Within r²SCAN, neutral antisite niobium on the aluminum sublattice in aluminum niobate (AlNbO4) in C2/c, no. 15 (24-atom supercell) (remark: doubtful: the result may have an error that comes from the set-up or the analysis) is found to have a largest spin moment on one atom of 0.369 μB.
Within r2SCAN+SOC, Ti2TaAl9 in C2/m, no. 12 is found to have a density of states within about 0.4 eV of the Fermi level of 0.327 states/eV per atom.
Within vdW-DF2, a neutral missing iridium atom in Ti3Ir2Pd in P4/mmm, no. 123 (24-atom supercell) is found to have a density of states within about 0.4 eV of the Fermi level of 1.073 states/eV per atom.
A (0 0 1)-oriented surface of Mg4PdBi in C2/c, no. 15 (slab thickness = 10.5 Å) was studied in HSE06, where its work function equals 3.65 eV.
A (0 1 0)-oriented surface of HfNiP in Pnma, no. 62 (slab thickness = 3.7 Å) was studied in TM, where its work function equals 4.32 eV.
Within PBEsol, Sr3CaO4 in Pm-3m, no. 221 is found to have a bulk modulus of 98 GPa.
Within HSE06, a (11-20)-oriented surface of BaSrF2 in R-3m, no. 166 (slab thickness = 6.6 Å) is found to have a theoretical band gap of 0.00 eV.
The (100) surface of CdSnWO6 in P42nm (4.8 Å film) was studied in GAM (remark: doubtful: it includes the strain energy of another functional's geometry), where its surface energy equals 0.58 J/m2.
The (010) surface of CaMgAuIn in Cmc21 (5.2 Å film) was studied in r²SCAN, where its density of states within about 0.2 eV of the Fermi level equals 0.682 states/eV per atom.
Within r²SCAN, HfSiGe5C7 in Cm, no. 8 is found to have a density of 6.324 g/cm³, a mean distance to the nearest neighbour of 1.962 Å, a lattice constant a of 23.56 Å, a lattice constant b of 3.248 Å, a lattice constant c of 4.574 Å and a β of the conventional cell of 101.2 °.
Within PBEsol, Fe substituting for Pt in ZrPtSi in P63mc (1 in 12) is found to have a density of states within about 0.4 eV of the Fermi level of 0.329 states/eV per atom.
Cadmium substituting for gallium (site 3 of 6) in Ga6AlP3As4 in Cm, no. 8 (on 1 of 18 sublattice sites) was studied in LDA, where its theoretical gap between filled and empty levels equals 0.000 eV.